Task: estimate the vdW-DF2 result for Sn2Ge3SSe4 (R3m) (remark: doubtful: it relaxed to a cell whose proportions differ from the given one's by over 8%).
Answer: cell volume per atom 29.3 A^3/atom